formula, symmetry, system, theory, remark, work function minus that of the bare surface [eV]
copper, #225, "atomic B_ads on the (111) face, boron adsorbed in the middle of a 12.4 Å wide terrace of unreconstructed vicinal (557), coordinated to 4 Cu of that terrace, at a coverage of one per 7.6 Å of close-packed type-A step with a square microfacet", DFT (PBEsol), converged only to about 0.04 eV, 0.08